Calculated properties

Q: What does PBE+D3(BJ) give for dhcp Al (+2% biaxial strain in the (0001) plane)?
A: The average DOS within approximately ±0.4 eV of the Fermi level is 0.412 states/eV per atom.

Task: estimate the DFT (LDA) result for Pt₂LiAg₃H₄ (space group C2).
Answer: average DOS within approximately ±0.4 eV of the Fermi level 0.139 states/eV per atom

Q: What does optB88-vdW give for Sn substituting for In in In2GaTe3 (space group P-3m1) (12.5% Sn)?
A: The average DOS within approximately ±0.4 eV of the Fermi level is 0.452 states/eV per atom.

Task: estimate the LDA (VWN) result for the point defect Cl_Se (next to 3 Ta) in TaSnS₂Se₂ (space group P3m1) (dopant: Cl, 25%).
Answer: average DOS within approximately ±0.4 eV of the Fermi level 0.345 states/eV per atom

Q: What does DFT-PBE give for the neutral point defect V_S (next to 4 W and 2 Zr) in ZrWS₂ (space group Pmm2) (supercell of 32 atoms)?
A: The average DOS within approximately ±0.4 eV of the Fermi level is 0.496 states/eV per atom.

Q: What does vdW-DF-cx give for PbSiGeC (space group I2₁2₁2₁)?
A: The average DOS within approximately ±0.4 eV of the Fermi level is 0.103 states/eV per atom.

Task: estimate the DFT-PBE result for a neutral Ta vacancy in 2H-TaS2 (space group P63/mmc) (24-atom cell) (remark: doubtful).
Answer: average DOS within approximately ±0.4 eV of the Fermi level 0.587 states/eV per atom

Q: What does DFT-PBEsol give for a sheet of Ta2Sn2Se5S3?
A: The average DOS within approximately ±0.4 eV of the Fermi level is 0.338 states/eV per atom and the mixing energy relative to isostructural TaSnS₄ and TaSnSe₄ sheets is -7.652 meV/atom.

Task: estimate the WC result for Ag₂CuSn (space group Pmm2).
Answer: average DOS within approximately ±0.4 eV of the Fermi level 0.269 states/eV per atom

Q: What does WC give for Ni₇Ag (space group Fm-3m)?
A: The average DOS within approximately ±0.4 eV of the Fermi level is 1.529 states/eV per atom, the spin polarization near the Fermi level is -58.43 % and the highest spin moment of any atom is 0.628 μ_B.

Task: estimate the DFT-PBE result for As substituting for Sn (site 1 of 2) in GeSi2C2Sn (space group P3m1) (25% As).
Answer: average DOS within approximately ±0.4 eV of the Fermi level 0.145 states/eV per atom

Task: estimate the DFT-PBE result for the neutral point defect Hᵢ in WC-type NbN (-0.8% biaxial strain in the (0001) plane, 36-atom supercell).
Answer: average DOS within approximately ±0.4 eV of the Fermi level 0.092 states/eV per atom